At the HSE level, YBO3 [Pnma] shows a theoretical energy band gap of 6.67 eV. According to r2SCAN+rVV10, AuClCsRb [R3m] has a theoretical energy band gap of 3.06 eV. At the HSE level, GdAg3Br6 [C2] shows a theoretical energy band gap of 3.29 eV. According to HSE, C<sub>14</sub>H<sub>12</sub>F<sub>2</sub>N<sub>4</sub>O<sub>4</sub> [Cc] has a theoretical energy band gap of 4.47 eV. At the HSE level, ClI<sub>2</sub>Sb [Imm2] shows a theoretical energy band gap of 2.29 eV. According to r2SCAN+rVV10, Cs3PbCd2Cl9 [P-3m1] has a theoretical energy band gap of 2.59 eV. According to HSE, CuIn<sub>2</sub>PSe<sub>2</sub> [I-4m2] has a theoretical energy band gap of 0.82 eV. According to r²SCAN, Ba<sub>2</sub>CuPt<sub>4</sub>Sb<sub>3</sub> [P-4m2] has a theoretical energy band gap of 0.00 eV. At the HSE level, GeMgO<sub>6</sub>Te [P-31c] shows a theoretical energy band gap of 4.73 eV. According to HSE, Ac<sub>2</sub>H<sub>4</sub>S<sub>2</sub>Sr [I4/mmm] has a theoretical energy band gap of 2.24 eV. At the HSE level, AlLaNpO<sub>6</sub> [P-31c] shows a theoretical energy band gap of 3.64 eV. According to r2SCAN+rVV10, BiCmI<sub>6</sub> [C2] has a theoretical energy band gap of 2.66 eV. According to r²SCAN, RbLiFeSe2 [I-4m2] has a theoretical energy band gap of 0.68 eV. According to HSE, Ag<sub>2</sub>F<sub>7</sub>Ge [C2/c] has a theoretical energy band gap of 1.44 eV. According to r2SCAN+rVV10, BaAgBSe3 [C2/m] has a theoretical energy band gap of 1.31 eV. According to r2SCAN+rVV10, K3CeBi2S6 [C2/m] has a theoretical energy band gap of 0.95 eV.